Mo1 W1 [Fd-3m, no. 227], isolated Cu solute atom; r2SCAN; dissolution energy of copper: 1.32 eV; solution energy of Cu at the solubility limit: 1.32 eV; Cu-induced volume change per dopant atom: -2.9 Å3; ΔH_sol(saturation) − ΔH_sol(elemental reference): 0.00 eV
Ta2MoBe2 [P4/mbm], dilute Cu solute; r2SCAN; dissolution energy of copper: 0.32 eV; solution energy of Cu at the solubility limit: 0.42 eV; Cu-induced volume change per dopant atom: -2.8 Å3; ΔH_sol(saturation) − ΔH_sol(elemental reference): 0.10 eV
Hf5 N8 Sc3 [R-3m, no. 166], isolated Cu solute atom; PBEsol; dissolution energy of copper: 1.52 eV; solution energy of Cu at the solubility limit: 1.52 eV; Cu-induced volume change per dopant atom: -1.0 Å3; ΔH_sol(saturation) − ΔH_sol(elemental reference): 0.00 eV
C4 Nb1 Zr3 [R-3m, no. 166], isolated Cu solute atom; r2SCAN; dissolution energy of copper: 2.30 eV; solution energy of Cu at the solubility limit: 2.30 eV; Cu-induced volume change per dopant atom: 9.7 Å3; ΔH_sol(saturation) − ΔH_sol(elemental reference): 0.00 eV
Al1 Co2 Si2 [P-3m1, no. 164], isolated Cu solute atom; r2SCAN; dissolution energy of copper: 0.03 eV; solution energy of Cu at the solubility limit: 0.25 eV; Cu-induced volume change per dopant atom: 3.3 Å3; ΔH_sol(saturation) − ΔH_sol(elemental reference): 0.22 eV
Ta3MoCo2 [Fmm2], dilute Cu solute; r2SCAN; dissolution energy of copper: 0.44 eV; solution energy of Cu at the solubility limit: 0.44 eV; Cu-induced volume change per dopant atom: 1.8 Å3; ΔH_sol(saturation) − ΔH_sol(elemental reference): 0.00 eV
body-centered cubic Ta, isolated Cu solute atom; r2SCAN; dissolution energy of copper: 0.74 eV; solution energy of Cu at the solubility limit: 0.74 eV; Cu-induced volume change per dopant atom: -5.7 Å3; ΔH_sol(saturation) − ΔH_sol(elemental reference): 0.00 eV
Co3C [Pnma], dilute Cu solute; r2SCAN; dissolution energy of copper: 0.57 eV; solution energy of Cu at the solubility limit: 0.57 eV; Cu-induced volume change per dopant atom: 1.2 Å3; ΔH_sol(saturation) − ΔH_sol(elemental reference): 0.00 eV
Nb3AlC [Cmcm], dilute Cu solute; r2SCAN; dissolution energy of copper: 0.40 eV; solution energy of Cu at the solubility limit: 0.86 eV; Cu-induced volume change per dopant atom: -3.0 Å3; ΔH_sol(saturation) − ΔH_sol(elemental reference): 0.46 eV
Al1 Co7 [Fm-3m, no. 225], isolated Cu solute atom; r2SCAN; dissolution energy of copper: 0.29 eV; solution energy of Cu at the solubility limit: 0.29 eV; Cu-induced volume change per dopant atom: -1.3 Å3; ΔH_sol(saturation) − ΔH_sol(elemental reference): 0.00 eV
B6 Nb1 Zr2 [P6/mmm, no. 191], isolated Cu solute atom; r2SCAN; dissolution energy of copper: 1.08 eV; solution energy of Cu at the solubility limit: 1.08 eV; Cu-induced volume change per dopant atom: 8.1 Å3; ΔH_sol(saturation) − ΔH_sol(elemental reference): 0.00 eV
N6 Ta5 [P63/mcm, no. 193], isolated Cu solute atom; r2SCAN; dissolution energy of copper: -0.10 eV; solution energy of Cu at the solubility limit: -0.10 eV; Cu-induced volume change per dopant atom: -0.8 Å3; ΔH_sol(saturation) − ΔH_sol(elemental reference): 0.00 eV
Nb2 Pt3 [Immm, no. 71], isolated Cu solute atom; r2SCAN; dissolution energy of copper: 0.23 eV; solution energy of Cu at the solubility limit: 0.34 eV; Cu-induced volume change per dopant atom: -2.6 Å3; ΔH_sol(saturation) − ΔH_sol(elemental reference): 0.11 eV
B3 Nb1 [C2/c, no. 15], isolated Cu solute atom; r2SCAN; dissolution energy of copper: 0.56 eV; solution energy of Cu at the solubility limit: 0.56 eV; Cu-induced volume change per dopant atom: -1.5 Å3; ΔH_sol(saturation) − ΔH_sol(elemental reference): 0.00 eV
Rh8 Ru1 [I4/mmm, no. 139], isolated Cu solute atom; r2SCAN; dissolution energy of copper: 0.37 eV; solution energy of Cu at the solubility limit: 0.37 eV; Cu-induced volume change per dopant atom: -1.4 Å3; ΔH_sol(saturation) − ΔH_sol(elemental reference): 0.00 eV
N2 Zr3 [R-3c, no. 167], isolated Cu solute atom; r2SCAN; dissolution energy of copper: 1.81 eV; solution energy of Cu at the solubility limit: 2.21 eV; Cu-induced volume change per dopant atom: 14.5 Å3; ΔH_sol(saturation) − ΔH_sol(elemental reference): 0.41 eV
Mo1 Re1 Ta2 [Fm-3m, no. 225], isolated Cu solute atom; r2SCAN; dissolution energy of copper: 0.90 eV; solution energy of Cu at the solubility limit: 0.90 eV; Cu-induced volume change per dopant atom: -2.4 Å3; ΔH_sol(saturation) − ΔH_sol(elemental reference): 0.00 eV
Co1 Fe1 [Fd-3m, no. 227], isolated Cu solute atom; r2SCAN; dissolution energy of copper: 0.45 eV; solution energy of Cu at the solubility limit: 0.45 eV; Cu-induced volume change per dopant atom: 0.2 Å3; ΔH_sol(saturation) − ΔH_sol(elemental reference): 0.00 eV
Mo1 Nb5 [P4/mmm, no. 123], isolated Cu solute atom; r2SCAN; dissolution energy of copper: 0.33 eV; solution energy of Cu at the solubility limit: 0.36 eV; Cu-induced volume change per dopant atom: -2.5 Å3; ΔH_sol(saturation) − ΔH_sol(elemental reference): 0.03 eV
Nb1 Ta1 W1 [Fmm2, no. 42], isolated Cu solute atom; r2SCAN; dissolution energy of copper: 1.00 eV; solution energy of Cu at the solubility limit: 1.03 eV; Cu-induced volume change per dopant atom: -4.8 Å3; ΔH_sol(saturation) − ΔH_sol(elemental reference): 0.03 eV
C2 N1 Ti8 [C2/m, no. 12], isolated Cu solute atom; r2SCAN; dissolution energy of copper: 1.42 eV; solution energy of Cu at the solubility limit: 1.77 eV; Cu-induced volume change per dopant atom: 10.4 Å3; ΔH_sol(saturation) − ΔH_sol(elemental reference): 0.35 eV
B3 Co10 Ga1 [Fm-3m, no. 225], isolated Cu solute atom; r2SCAN; dissolution energy of copper: 0.38 eV; solution energy of Cu at the solubility limit: 0.38 eV; Cu-induced volume change per dopant atom: 1.1 Å3; ΔH_sol(saturation) − ΔH_sol(elemental reference): 0.00 eV
RuRh [P-3m1], dilute Cu solute; r2SCAN; dissolution energy of copper: 0.46 eV; solution energy of Cu at the solubility limit: 0.46 eV; Cu-induced volume change per dopant atom: -1.4 Å3; ΔH_sol(saturation) − ΔH_sol(elemental reference): 0.00 eV
Fe2 Si3 [P-3m1, no. 164], isolated Cu solute atom; r2SCAN; dissolution energy of copper: -0.05 eV; solution energy of Cu at the solubility limit: -0.03 eV; Cu-induced volume change per dopant atom: 3.1 Å3